compound & space group & method & result \\
\hline
C12H10Cl3P & C2/c & r2SCAN+rVV10 & E_form -0.11 eV per atom \\
SrAu2Br8 & I422, no. 97 & hybrid DFT (HSE06) & calculated minimum vertical gap between the valence and conduction bands 1.67 eV; bandgap calculated with spin–orbit coupling (SOC) 1.48 eV; calculated direct band gap with SOC 1.66 eV \\